Simulation summary

crystal & symmetry & theory & total magnetic moment per atom [μB/atom] \\
\hline
two-layer pseudowollastonite (CaSiO3) & C2/c & r2SCAN0 & 0.00 \\